Computed values

PBEsol gives Au2TiAl (P4/mmm) a magnetic moment of 0.14 Bohr magnetons per atom.
PBEsol gives Ca2Co3Cu (R-3m) (on the lattice of Ca2Co3Au) a magnetic moment of 0.58 Bohr magnetons per atom.